When monoclinic KNa5O2S in Cm is calculated with PBEsol, the mean bond length at the K site for 2-fold coordination is 2.563 Å and the mean bond length at the Na site for 2-fold coordination is 2.261 Å.